DFT results

a-SiO$_2$ with a surface OH coverage of 4.1 per nm², tetrakis(ethylmethylamido)hafnium adsorbed on a full inhibitor layer of bis(dimethylamino)dimethylsilane (bound by SiMe2(NMe2)2 + H* → SiC4H12N* + C2H7N; 2.1 per nm²), less one molecule per cell,, 1.45 nm² cell by optB88-vdW//r²SCAN+rVV10 (remark: not checked against measurements; one patch of a glass that a learned potential made; the reference layer relaxed to a lower form; the slab has a lower form) → molecular adsorption energy, E(surface + molecule) − E(surface) − E(molecule) -1.29 eV
a-Si$_3$N$_4$ with 4.3 NH$_2$/nm² and 4.3 NH/nm², 1,3-dimethylimidazol-2-ylidene adsorbed, 1.16 nm² cell by HSE06-D3(BJ)//r²SCAN+rVV10 (remark: not checked against measurements; one patch of a glass that a learned potential made; the slab has a lower form) → molecular adsorption energy, E(surface + molecule) − E(surface) − E(molecule) -1.02 eV
clean (0001) surface of ruthenium, tricarbonyl(1,3-cyclohexadiene)ruthenium adsorbed on a full inhibitor layer of aniline (bound by aniline → C6H6N* + ½ H2; 1.9 per nm²), less one molecule per cell,, 1.57 nm² cell by rev-vdW-DF2//r²SCAN+rVV10 (remark: not checked against measurements) → molecular adsorption energy, E(surface + molecule) − E(surface) − E(molecule) -3.84 eV
bare (100) face of TiN, WCl5 adsorbed on a full inhibitor layer of acetylacetone (enol) (bound by Hacac → C5H7O2* + ½ H2; 3.4 per nm²), less one molecule per cell,, 1.78 nm² cell by r²SCAN+rVV10 (remark: not checked against measurements) → molecular adsorption energy, E(surface + molecule) − E(surface) − E(molecule) -2.79 eV
amorphous Al2O3 with 7.2 OH per nm², methanethiol adsorbed, 1.11 nm² cell by r²SCAN+rVV10 (remark: not checked against measurements; one patch of a glass that a learned potential made; the slab has a lower form) → molecular adsorption energy, E(surface + molecule) − E(surface) − E(molecule) -0.80 eV
bare W(110), tris(dimethylamino)silane adsorbed on a full inhibitor layer of (dimethylamino)trimethylsilane (bound by SiMe3(NMe2) → SiC5H14N* + ½ H2; 2.0 per nm²), less one molecule per cell,, 1.48 nm² cell by r²SCAN+rVV10 (remark: not checked against measurements) → molecular adsorption energy, E(surface + molecule) − E(surface) − E(molecule) -1.41 eV
a-HfO$_2$ with a surface OH coverage of 6.7 per nm², tetrakis(ethylmethylamido)hafnium adsorbed on a full inhibitor layer of acetylacetone (enol) (bound by Hacac + OH* → C5H7O2* + H2O; 3.3 per nm²), 1.19 nm² cell by HSE06-D3(BJ)//r²SCAN+rVV10 (remark: not checked against measurements; crowded by its periodic images; one patch of a glass that a learned potential made) → molecular adsorption energy, E(surface + molecule) − E(surface) − E(molecule) -0.83 eV
bare Mo(110), MoOCl4 adsorbed on a full inhibitor layer of bis(dimethylamino)dimethylsilane (bound by SiMe2(NMe2)2 → SiC6H17N2* + ½ H2; 2.0 per nm²), less one molecule per cell,, 1.54 nm² cell by r²SCAN+rVV10 (remark: not checked against measurements) → molecular adsorption energy, E(surface + molecule) − E(surface) − E(molecule) -6.62 eV